compound & space group & case & functional & remark & result \\
\hline
MgBeSe$_{2}$ (11$\bar{2}$0) & P3m1 & 9.7 Å film & DFT-PBEsol & - & surface energy σ 0.33 J/m2 \\
Ga (gallium) & Cmcm & (010) surface, 8.0 Å film & DFT (r2SCAN) & - & avg. NN distance r$_{NN}$ 2.728 Å; z$_{max}$ − z$_{min}$ of the slab's atomic positions 6.049 Å; shortest interatomic distance d$_{min}$ 2.670 Å \\
CrPt$_{5}$ (010) & Cmmm & 5.8 Å film & DFT-PBEsol & - & computed bandgap 0.00 eV \\
Hf$_{2}$TiMoN$_{2}$ (010) & Amm2 & 7.5 Å film & TM & - & vacuum work function 3.85 eV \\
TiMn2S6 & P-3m1 & - & N12 & doubtful: the moment doesn't fit the electron count, so bands are partly filled on this k-mesh & largest atomic spin magnetic moment 2.767 Bohr magnetons \\
Pd$_{2}$Zn$_{5}$ & - & (100) thin film, about 13 Å thick, with Hg for the outermost Zn & DFT (r2SCAN) & - & vacuum work function 4.41 eV \\
EuHBr (europium hydride bromide) & P4/nmm & sulfur-on-bromine substitution (SBr), 1 in 8 & HSE12 & - & computed largest energy gap near the Fermi level 1.890 eV; computed HOMO-LUMO gap 0.443 eV; net spin magnetisation per cell 55 Bohr magnetons; largest atomic spin magnetic moment 6.843 Bohr magnetons \\
Cu2HgGeSe2Te2 & Fmm2 & - & DFT-PBEsol & - & DOS near E$_{F}$ (about ±0.4 eV) 0.169 states/eV per atom \\
Zr$_{2}$Ir$_{3}$PtSi$_{4}$ & P$\bar{4}$m2 & neutral missing iridium atom (VIr) (5-fold site), 40-atom cell & DFT (r2SCAN) & - & DOS near E$_{F}$ (about ±0.4 eV) 0.350 states/eV per atom \\
Mn$_{2}$CuAs$_{2}$O$_{8}$ & P$\bar{1}$ & - & DFT (r2SCAN) & - & net magnetic moment μ 0.85 Bohr magnetons per atom \\
Cu$_{3}$Sn & P6$_{3}$/mmc & ruthenium-on-copper substitution (RuCu), 1 in 18 & r²SCAN+SOC & - & DOS near E$_{F}$ (about ±0.4 eV) 0.324 states/eV per atom \\
Ta2Ge & I4/mcm & (101) surface, 8.0 Å film & HISS & - & DOS near E$_{F}$ (about ±0.2 eV) 0.559 states/eV per atom \\
TeO3 & R-3c & (10-10) surface, 5.7 Å film & HISS & - & ionization potential (IP) 10.61 eV \\
LaZr$_{2}$Sn & Cmcm & - & DFT (r2SCAN) & - & DOS near E$_{F}$ (about ±0.2 eV) 1.027 states/eV per atom \\
ordered InP$_{0.25}$As$_{0.75}$ (110) & Pmn2$_{1}$ & 8.3 Å film & DFT-PBEsol & - & surface energy σ 0.73 J/m2 \\
Ca$_{6}$Si$_{2}$SO & C2/m & - & MACE-MPA-0+D3(BJ) (machine-learned potential) & - & bulk modulus 52 GPa \\
TiRhCo$_{4}$ & F$\bar{4}$3m & neutral missing cobalt atom (VCo), 24-atom cell & optPBE-vdW & doubtful & DOS near E$_{F}$ (about ±0.4 eV) 1.293 states/eV per atom; spin polarization ratio near the Fermi energy -56.10 %; net spin magnetisation per cell 22.34 Bohr magnetons; largest atomic spin magnetic moment 1.558 Bohr magnetons \\
Ta$_{8}$Nb$_{5}$ & P$\bar{1}$ & neutral missing tantalum atom (VTa) (site 3 of 4), 26-atom cell, Ta-rich & MACE-MPA-0 (machine-learned potential) & - & defect formation energy 2.83 eV \\
Ruddlesden-Popper Ba$_{2}$ZrO$_{4}$ & I4/mmm & silicon-on-oxygen substitution (SiO) (next to 1 Zr), 1 in 20 & r²SCAN+rVV10 & - & net spin magnetisation per cell 2 Bohr magnetons; largest atomic spin magnetic moment 0.925 Bohr magnetons \\
Fe$_{4}$Co$_{3}$Pd & I4/mmm & - & hybrid DFT (HSE06) & - & DOS near E$_{F}$ (about ±0.2 eV) 0.245 states/eV per atom; spin polarization ratio near the Fermi energy -16.93 %; largest atomic spin magnetic moment 3.336 Bohr magnetons \\
Y$_{2}$Pt$_{4}$CuGe$_{3}$ & P$\bar{4}$m2 & neutral missing platinum atom (VPt) (site 2 of 3), 30-atom cell, from the pure elements & SG4 & doubtful: it includes the strain energy of another functional's geometry & defect formation energy 1.31 eV \\
K$_{2}$NaInI$_{4}$ & P2/m & neutral missing potassium atom (VK) (site 1 of 2), 32-atom cell, from the pure elements & DFT-PBEsol & - & defect formation energy 2.90 eV \\
V$_{5}$RhSi$_{2}$ & P$\bar{4}$m2 & copper-on-rhodium substitution ($\mathrm{Cu_{Rh}}$), 1 in 4 & HISS & - & DOS near E$_{F}$ (about ±0.4 eV) 0.465 states/eV per atom \\
FeCo$_{4}$Ge & C2/m & - & hybrid DFT (HSE06) & - & computed bandgap 0.00 eV \\